DFT results

r2SCAN meta-GGA predicts that LaNi₄P₃ [P4/mmm] has a magnetization M of 0.00 Bohr magnetons per atom.

GGA-PBE predicts that KCr₂O₄ [C2/m] has a magnetization M of 0.71 Bohr magnetons per atom.

GGA-PBE gives Na₅CuO₂S [P4/mmm] a magnetization M of 0.00 Bohr magnetons per atom.

r2SCAN meta-GGA gives LaSeS [C2/m] a magnetization M of 0.00 Bohr magnetons per atom.

r2SCAN meta-GGA predicts that Ti2AuC [P63/mmc] has a magnetization M of 0.00 Bohr magnetons per atom.

GGA-PBEsol gives KCr₄S₈ [P6̄m2] a magnetization M of 0.08 Bohr magnetons per atom.

r2SCAN meta-GGA gives ThB₆ [Pm3̄m] a magnetization M of 0.00 Bohr magnetons per atom.

r2SCAN meta-GGA gives FeRuPt₆ [Pm3̄m] (remark: the magnetic order is undecided) a magnetization M of 0.46 Bohr magnetons per atom.